Calculated properties

We ran RPBE//rev-vdW-DF2 on the reaction (CH3)3CNH2* → CH3C(CH2)(CH3)NH2* + H* on Mo(110) precovered with 2.3 (EtCp) per nm² (1.75 nm² cell) (remark: the reactant is unbound in this method, so this means little) and found that its activation energy from the adsorbed reactant is 1.18 eV. We ran r2SCAN meta-GGA on a B<sub>Ga</sub>-Ga<sub>As</sub> pair in zinc-blende gallium arsenide (ground-state configuration in each charge state) (remark: the spin is unsure) and found that its V<sub>rel</sub> (q = 0) is -15.3 Å³, its biaxial strain coefficient of the defect formation energy ((001) plane, tensile positive), lowest value over all orientations, charge state 0 is 35 meV/%, its biaxial strain coefficient of the defect formation energy ((001) plane, tensile positive), highest value over all orientations, charge state 0 is 102 meV/%, its lowest slope of formation energy vs. tensile strain among defect orientations, uniaxial stress along [110], charge 0 is 8 meV/% and its rate of change of the formation energy with uniaxial-stress tensile strain along [110], q = 0, highest value over orientations is 87 meV/%. When an O atom (in C9H21O3Ti; bonded to C and Ti) of the adsorbed product of the step O-H* + Ti(OiPr)4 → O-Ti(OiPr)3* + iPrOH on hydroxylated monoclinic HfO2(-111), with 2.3 terminal OH and 2.3 bridging OH per nm² (coverage 0.76 per nm²) is calculated with HSE06 ΔSCF on r2SCAN+rVV10 geometries (remark: not checked against measurements; the product may have lower forms), the O 1s CLS relative to the O bonded to C and Ti in gas-phase titanium(IV) isopropoxide, Ti(OiPr)4 is -0.07 eV. When the aqueous oxidation of the Si-Ge bond of Si(GeH3)2(OH)-GeH3 (a cluster model of SiGe) by peracetic acid with HF (3 further explicit waters, etchant at 1 mol/L, its parts already together, multistep oxidation) is calculated with PBE0-D3(BJ)/SMD//B3LYP-D4 (remark: this method missed its lab check; ωB97M-V's barriers for Ge and SiGe are far above those from measured etch rates), the Gibbs free energy barrier at 25 °C (largest rise from the reactants or any preceding minimum) is 75.4 kJ/mol and the base-10 logarithm of the per-bond Eyring rate in s⁻¹ at 25 °C and a pre-associated etchant concentration of 1 mol L⁻¹ is -0.4.